[r2SCAN+rVV10] soda ash (Na2CO3) (P63/mmc), (10-11) surface plane: surface energy per unit area = 0.50 J/m^2
[r2SCAN+rVV10] In3SbS6 (P21/m), (101) surface: surface energy per unit area = 0.29 J/m^2
[r2SCAN+rVV10] CO2 (R-3c), (02-21) surface: surface energy per unit area = 0.14 J/m^2
[r2SCAN+rVV10] antiperovskite Y3AlC, (100) surface plane: surface energy per unit area = 1.36 J/m^2
[r2SCAN meta-GGA] In1 Zn2 Zr2 (Cmmm), (151) surface plane: surface energy per unit area = 1.75 J/m^2
[r2SCAN+rVV10] Au1 Ga1 Sr1 (P213), (100) surface plane: surface energy per unit area = 0.98 J/m^2
[r2SCAN+rVV10] Pr12 Se28 Si5 (P1), (100) surface plane: surface energy per unit area = 0.66 J/m^2
[r2SCAN+rVV10] η-Hf3N2, (01-12) surface plane: surface energy per unit area = 2.77 J/m^2
[r2SCAN meta-GGA] silver chromium diselenide (AgCrSe2) (R3m), (10-14) surface plane (remark: may be polar): surface energy per unit area = 0.48 J/m^2
[r2SCAN meta-GGA] perovskite calcium tantalum oxynitride, (100) surface plane: surface energy per unit area = 1.30 J/m^2
[r2SCAN meta-GGA] Bi2 La1 Li1 (P4/nmm), (112) surface plane: surface energy per unit area = 0.67 J/m^2
[r2SCAN meta-GGA] Fe2 Si1 V1 (Fm-3m), (331) surface plane: surface energy per unit area = 2.63 J/m^2